Computed values

[ωB97M-V//r²SCAN+rVV10] OH-terminated amorphous SiO2 (4.1 OH nm⁻²), reaction O-[C3H9Si]* + Si(OH)(OtBu)3 → O-Si(OtBu)3* + [C3H9Si]OH (Si(OH)(OtBu)3 = tris(tert-butoxy)(hydroxy)silane) at a full inhibitor layer of (dimethylamino)trimethylsilane (bound by SiMe3(NMe2) + H* → SiC3H9* + C2H7N; 2.8 per nm²), 1.45 nm² supercell (remark: not checked against measurements; from a constrained structure, not a true saddle; one patch of a glass that a learned potential made; the slab has a lower form): apparent barrier (transition state vs. separated reactants) = 2.52 eV, activation barrier relative to the adsorbed state = 3.35 eV
[transition-state theory on rev-vdW-DF2//r²SCAN+rVV10 (no better than guessing on published processes)] Ge(100)-(2×1):H with one H per dimer atom versus amorphous SiO2 with 4.1 OH nm⁻², initial uptake of RuO4 with no inhibitor, precursor pressure of 10 Pa (remark: this method missed its lab check on sticking probabilities; first steps on ideal surfaces, not a film's selectivity; one patch of a glass that a learned potential made; the limits are for a further step that takes 1 s or no time; the slab has a lower form; this approach missed its lab check on selectivity): lower bound on log10 of the ratio of the uptake rate on H-terminated Ge to that on SiO2 at 150 °C = 12.2, lower bound on log10 of the ratio of the uptake rate on H-terminated Ge to that on SiO2 at 250 °C = 10.5, lower bound on log10 of the ratio of the uptake rate on H-terminated Ge to that on SiO2 at 350 °C = 9.2, upper bound on log10 of the ratio of the uptake rate on H-terminated Ge to that on SiO2 at 150 °C = 24.6, upper bound on log10 of the ratio of the uptake rate on H-terminated Ge to that on SiO2 at 250 °C = 22.9, upper bound on log10 of the ratio of the uptake rate on H-terminated Ge to that on SiO2 at 350 °C = 21.5
[transition-state theory on ωB97M-V//r²SCAN+rVV10] bare amorphous HfO2, tricarbonyl(trimethylenemethane)ruthenium adsorbed on a full inhibitor layer of aniline (bound by aniline → C6H6N* + H*; 1.7 per nm²), less one molecule per cell,, 1.19 nm² cell, gas at 10 Pa (remark: not checked against measurements; one patch of a glass that a learned potential made; the reference layer relaxed to a lower form; with estimated vibrations): common logarithm of the fraction of sites occupied by the intact molecule at equilibrium at 250 °C, disregarding reactions = -3.3
[transition-state theory on rev-vdW-DF2//r²SCAN+rVV10] Ru(0001) surface covered by a quarter monolayer of oxygen on hcp sites in a (2×2) pattern, reaction HfCp(NMe2)3 → C11H22HfN3* + H* (by C-H scission, on the surface's metal atoms; HfCp(NMe2)3 = (cyclopentadienyl)tris(dimethylamido)hafnium), surface cell area 1.01 nm², p = 10 Pa (remark: this method missed its lab check on sticking probabilities; crowded by its periodic images; with estimated vibrations): decadic logarithm of the reverse reaction rate constant, k in s⁻¹, at 250 °C = 10.7, log10 of the reaction probability at 250 °C = 0.0